Computed values

ωB97M-V//ωB97X-D3(BJ) run on gas-phase dissociation ZnMe(StBu) → ZnMe + StBu (remark: not checked against measurements) finished: bond dissociation energy at 0 K = 3.50 eV
transition-state theory on optB88-vdW//r2SCAN+rVV10 run on bare (110) face of molybdenum, reaction Ru(tmm)(CO)3 → Ru(tmm)(CO)2* + CO* (Ru(tmm)(CO)3 = tricarbonyl(trimethylenemethane)ruthenium) at a full inhibitor layer of acetylacetone (enol) (bound by Hacac → C5H7O2* + ½ H2; 3.3 per nm²), surface cell area 1.54 nm², p = 10 Pa (remark: not checked against measurements; a higher saddle may lie on the way; an unconfirmed saddle; with estimated vibrations) finished: Arrhenius activation energy of the reaction from the adsorbed state (250 °C) = 2.78 eV, log10 of the rate constant of the reaction from the adsorbed state in s⁻¹ (250 °C) = -16.0, log10 of the reverse rate constant in s⁻¹ (250 °C) = -7.0, log10 of the reaction probability per collision (250 °C) = -28.3
RPBE//r2SCAN+rVV10 run on amorphous SiO2 slab with 4.1 Si-bound CH3 groups per nm² of surface, etch step (*O)3Si(CH3) + HF(g) + HF(g) → (*O)3SiF + CH4(g) + HF(g) (HF replacing CH3, with a second HF as the proton's relay), at the Si atom initially coordinated to three O at 1.62, 1.64 and 1.67 Å and one C at 1.85 Å, breaking the 1.85 Å bond, 1.45 nm² supercell (remark: r2SCAN+rVV10 missed its lab check on barriers; may include the release of crowding strain; one patch of a glass that a learned potential made; one site of one small amorphous model) finished: activation barrier (from the adsorbed state) = 2.48 eV, transition-state energy (relative to the separated reactants) = 2.03 eV, reverse barrier (from the adsorbed products) = 3.63 eV
ωB97M-V//r2SCAN+rVV10 run on AlCl3 adsorbed on hydroxylated α-Al2O3(0001), with 5.1 terminal OH and 5.1 bridging OH per nm², intact molecule, surface coverage 0.73 nm^-2 (remark: not checked against measurements; a bond of the surface opens) finished: adsorption energy (against half a free Al2Cl6 molecule) = -1.95 eV
rev-vdW-DF2 run on the reaction AlH(N(CH3)2)* → Al(N(CH3)2)* + H* on Al/Co-terminated CoAl(110) (remark: this method missed its lab check) finished: activation barrier from the adsorbed reactant = 0.03 eV
LDA run on 5-layer WSe2 slab with the stacking sequence AbA-BcB-AbA-BaB-AbA, registry given bottom first, anions in caps (remark: not checked against measurements; the LDA lacks long-range dispersion) finished: interlayer binding energy (per interface) = 12.93 meV/Å²
PBE0-D3(BJ)//ωB97X-D3(BJ) run on the gas-phase dissociative ionization e⁻ + SbMe2(iPr) → SbMe(iPr)⁺ + CH3 + 2 e⁻ (remark: not checked against measurements) finished: thermochemical threshold energy at 0 K = 9.67 eV
ωB97M-V/SMD//B3LYP-D4 run on the aqueous oxidation of the Si-H bond of Si(OH)2F-H by HO2⁻, 3 further explicit waters, etchant at 1 mol/L, multistep oxidation (remark: this method missed its lab check) finished: electronic energy of the reactant complex relative to the separated reactants = -85.9 kJ/mol, electronic energy of the first transition state relative to the separated reactants (Si-O forms) = -55.1 kJ/mol, electronic energy of the intermediate relative to the separated reactants (adduct) = -96.1 kJ/mol, electronic energy of the product complex relative to the separated reactants = -532.2 kJ/mol
ωB97M-V/SMD//B3LYP-D4 with no outer waters run on [TeO(C2H4NO2)(OH)4]⁻ anion in water, octahedral, singlet, ligand bound by 1 amine N; ligand, in any protonation state: glycinate finished: intrinsic atomic orbital charge on Te = 2.74 e, intrinsic atomic orbital charge on the glycinate ligand = -0.55 e, mean intrinsic atomic orbital charge per hydroxide ligand = -0.51 e, intrinsic atomic orbital charge on the oxo ligand = -1.14 e, intrinsic atomic orbital charge on the most positive H = 0.409 e
r2SCAN on r2SCAN+rVV10 geometries run on adsorbate-free Ru (0001) facet, N atom (bonded to 2 C and Si) of intact adsorbed SiH3(NiPr2), surface coverage 0.99 nm⁻² (remark: at best metastable, as a reacted form is lower) finished: Bader charge of N (ground state) = -1.53 e, Bader charge of N (with the core hole, counting its charge) = -1.35 e, adsorbate's gain of Bader electrons with the core hole (which overstates the charge transfer) = 0.41
RPBE//r2SCAN+rVV10 run on F/GaN(10-10) with 6.1 F atoms nm⁻² adsorbed on the originally clean surface, reaction HF(g) → F(surface) + 1/2 H2(g), in-plane supercell area: 0.99 nm2 (remark: not checked against measurements; a rebuilt layer, which a real surface needn't reach) finished: mean reaction energy (from zero up to this coverage) = -0.22 eV
RPBE//rev-vdW-DF2 run on the reaction Ru(Me-amd)(CO)2* → Ru(Me-amd)(CO)* + CO* on Ru/Si-terminated CsCl-type RuSi(110), Me-amd: N,N'-dimethylacetamidinate finished: activation barrier from the adsorbed reactant = 0.53 eV
scalar-relativistic LDA run on an isolated pair of neutral Si and Fe atoms, lowest electronic state found, relative to the separate atoms (remark: not checked against measurements) finished: interaction energy (0.2 Å apart) = 6987.2 eV, interaction energy (0.25 Å apart) = 4464.5 eV, interaction energy (0.3 Å apart) = 2925.6 eV, interaction energy (0.35 Å apart) = 1972.5 eV, interaction energy (0.4 Å apart) = 1377.0 eV, interaction energy (0.45 Å apart) = 990.4 eV
transition-state theory with Eckart tunneling on ωB97M-V//ωB97X-D3(BJ) run on gas-phase reaction HfI4 + Si(OH)2(OSiH3)2 → Hf(OSi(OH)(OSiH3)2)I3 + HI, second reactant: a molecular model of a geminal silanol; surface modeled: silica (remark: not checked against measurements; another of the model's groups binds in the highest saddle, which may lie too low; overstated, as the saddle lies below the reactants) finished: log10 of the reaction probability per collision (100 °C, high-pressure limit) = -4.7, log10 of the reaction probability per collision (200 °C, high-pressure limit) = -5.4, log10 of the reaction probability per collision (300 °C, high-pressure limit) = -5.7, log10 of the reaction probability per collision (400 °C, high-pressure limit) = -6.0
PBE0-D3(BJ)//ωB97X-D3(BJ) run on ZnCl + NH2 dissociation channel of the isolated ZnCl(NH2) molecule (remark: not checked against measurements) finished: bond dissociation energy at 0 K = 3.36 eV
HSE06 run on monoclinic zirconium dioxide (space group P21/c), Vac_O–Ge_Zr pair, most stable geometry for each charge state (remark: its two charges lie on unlike sites or axes; it may have changed its form; not checked against measurements) finished: transition level above the valence band top at +2% biaxial strain in the (001) plane (+2/0) = 3.001 eV
LAK on r2SCAN geometries run on amorphous InGaZnO4 of low density (5.24 g/cm³), Zn atom (neighbours O at 1.89, 1.92 and 1.92 Å; H at 1.68 Å; nearest metal Ga at 2.82 Å; 1.68 Å from the defect) at an O vacancy holding two H (charge +1; as two H on metals; the missing O was bonded to 2 In and 2 Zn; nearest metals In at 2.0 Å, In at 2.2 Å, Zn at 2.2 Å, Zn at 2.3 Å and Ga at 3.4 Å) (remark: a learned potential made the glass; the isotropic part lacks core polarization; this form is never the stable one in HSE06) finished: isotropic ⁶⁷Zn hyperfine coupling = -42.8 MHz, principal ⁶⁷Zn hyperfine value (smallest in size) = -27.0 MHz, principal ⁶⁷Zn hyperfine value (middle in size) = -36.4 MHz, principal ⁶⁷Zn hyperfine value (largest in size) = -65.0 MHz
CCSD(T)//PBE0-D3(BJ) run on gas-phase reaction InMe2(OiPr) + NH3 → InMe2(NH2) + iPrOH (remark: not checked against measurements) finished: reaction enthalpy at 298 K = 28.1 kJ/mol
transition-state theory on rev-vdW-DF2//r2SCAN+rVV10 run on bare (110) face of tungsten, reaction MoO2Cl2 → MoO2Cl* + Cl* at a full inhibitor layer of bis(dimethylamino)dimethylsilane (bound by SiMe2(NMe2)2 → SiC4H12N* + C2H6N*; 1.3 per nm²), less one molecule per cell,, surface cell area 1.48 nm², p = 10 Pa (remark: not checked against measurements; an upper limit; with estimated vibrations) finished: log10 of the net rate per site in s⁻¹, ignoring competing reactions (250 °C) = 4.2, log10 of the net rate per site in s⁻¹, ignoring competing reactions (400 °C) = 4.2, log10 of the net rate per site in s⁻¹, ignoring competing reactions (550 °C) = 4.1
HSE06 run on wz-Zn0.67Mg0.33O alloyed with S at an anion fraction of 2.08%, unstressed, disorder represented by a single Zn32Mg16O47S quasirandom cell (remark: not checked against measurements) finished: lattice constant a = 3.267 Å, lattice constant c = 5.201 Å
r2SCAN + SOC run on B19 IrW (space group Pmma) (remark: not checked against measurements) finished: electron-phonon coupling constant λ = 0.481, transport electron-phonon coupling constant λ_tr (along a) = 0.490, transport electron-phonon coupling constant λ_tr (along b) = 0.510, transport electron-phonon coupling constant λ_tr (along c) = 0.408, logarithmic average phonon energy ω_log = 16.9 meV
HSE06 run on tetragonal BTO, Ga_Ti center (remark: the perfect host is probably unstable at 0 K) finished: distance from the Ga atom to its nearest neighbour, O (charge +1) = 1.85 Å, displacement of the Ga atom from the lattice site (charge +1) = 0.49 Å, distance from the Ga atom to its nearest neighbour, O (charge -1) = 1.95 Å, displacement of the Ga atom from the lattice site (charge -1) = 0.01 Å
PBEsol ΔSCF on r2SCAN geometries run on metal-insulator-metal stack (amorphous Al2O3, Mo(110) electrodes, O excess of 6.2 atoms/nm²), Mo atom (bonded to 1 O at 2.14 Å, 8 Mo at 2.64 to 3.17 Å and 1 Nb at 3.13 Å; bonded to the added Nb; in the electrode's outer plane) at Nb on Al's site (2.1 Å into the amorphous Al2O3 from the electrode's outer plane) in a stack (remark: atoms' shifts narrowly missed their lab check; one small model of the interface; the stack has a lower, rebuilt form) finished: core-level Mo 3d5/2 binding energy (from the Fermi level, calibrated to one measured line) = 228.11 eV, core-level Mo 3d binding-energy shift (relative to the mean line inside the electrode without the defect) = -0.02 eV, initial-state part of the Mo 3d shift (relative to the mean line inside the electrode without the defect) = 0.12 eV, final-state (screening) part of the Mo 3d shift (relative to the mean line inside the electrode without the defect) = -0.14 eV
r2SCAN+rVV10//rev-vdW-DF2 run on NbSi2 (space group P6422), (10-10) surface, outer planes as cut: Si2/Si/Nb2/Si at depths of 0.0/0.7/1.4/2.2 Å (remark: not checked against measurements) finished: work function = 4.50 eV [experimental value: NbSi2 (P6222): work function 4.2 eV]